[SG4] Ba₈Te₂SeSI₄ (Immm) (remark: doubtful: it includes the strain energy of another functional's geometry): energy of mixing from Ba4TeSI2 and Ba4TeSeI2 in the Cmmm structure = 0.450 meV/atom